compound	space group	method	average DOS within approximately ±0.2 eV of the Fermi level [states/eV per atom]	G_Hill [GPa]	aggregate Young's modulus Y (VRH) [GPa]	Poisson's ratio (Hill)	polycrystalline P-wave velocity [km s⁻¹]	transverse wave speed cT in a polycrystalline solid [km s⁻¹]
Mg2Pd2Al	Immm	PBEsol	0.373	35.50	94.44	0.330	5.012	2.523